DFT results

Calculations on ordered Ba0.5Sr0.5LaCuS3 (No. 38) with GGA-PBEsol yield a heat of formation of -1.8 eV atom⁻¹.

With r2SCAN+D3(BJ), we obtain for a sheet of Sc2S2BrI (Pmm2) (2 layers) a calculated bandgap energy of 2.0 eV.

Calculations on the (010) facet of InGa2P2Sb (No. 8) (8.2 Å film) with GGA-PBEsol yield a surface energy per unit area of 0.6 J/m^2.

Calculations on a two-dimensional crystal of Hf2PtSe3Te3 with r²SCAN yield a lattice parameter a of 3.884 Å, a lattice constant b of 19.70 Å and a separation of the outermost nuclei along the surface normal of 3.592 Å.

Calculations on Ni5O8 (No. 12) with HSE (remark: not the ground state) yield a lattice parameter a of 9.366 Å, a lattice constant b of 5.566 Å, a lattice parameter c of 4.750 Å, a density of 5.706 g/cm3, an avg. NN distance rNN of 1.847 Å and a cell angle beta (conventional cell) of 97.88 deg.

With EV93, we obtain for the (110) surface of BaScZn2 (P4/mmm) (10.0 Å film) an E_vac − EF of 2.4 eV.

With DFT-LDA, we obtain for a Se-for-Cl substitution (SeCl) (site 2 of 2) in Ti2HgCl4 (No. 2) (1 in 16) (remark: doubtful: a missing or small moment may come from starting with too little spin, or none) a calculated gap between the highest occupied and lowest unoccupied levels of 0.000 eV.

Calculations on Ir5ZnAl4 (No. 123) with GGA-PBEsol yield a heat of formation of -0.8 eV atom⁻¹.

Calculations on a two-dimensional crystal of InVCGe (No. 160) (2 layers) with DFT-LDA (remark: doubtful) yield an E_vac − EF of 4.1 eV.

With DFT-LDA, we obtain for Fe substituting for Cu in CoCuSn4 (P4/mmm) (1 in 4) a DOS within ~0.4 eV of EF of 0.546 states/eV per atom.

With GGA-PBEsol, we obtain for the (100) facet of BaAuIn2Si (No. 107) (6.9 Å film) a DOS within ~0.2 eV of EF of 0.473 states/eV per atom.

With HSE12s, we obtain for a two-dimensional crystal of uranyl metaborate (UB2O6) (No. 15) (2 layers) (remark: doubtful) an average electron effective mass of 6.81 m_0.

With r2SCAN-L, we obtain for the (001) facet of TaRh (No. 129) (6.0 Å film) a surface energy per unit area of 3.1 J/m^2.

With r²SCAN, we obtain for Sr5Bi2O2 (No. 123) an average electron effective mass of 0.22 m_0.

Calculations on the (110) facet of MgZrZn2 (No. 225) (20.7 Å film) with r2SCAN+D3(BJ) yield an E_vac − EF of 4.4 eV.

Calculations on Ta3Mo13 (No. 38) with GGA-PBEsol yield a DOS within ~0.4 eV of EF of 0.530 states/eV per atom.